DFT results

compound & method & remark & shortest Al-Al distance [Å] & shortest Al-Rh distance [Å] & shortest Rh-Rh distance [Å] \\
\hline
Σ17 (334)[1-10] symmetric tilt grain boundary in CsCl-type RhAl & DFT (r2SCAN) & a lower structure may exist & 2.63 & 2.34 & 2.87 \\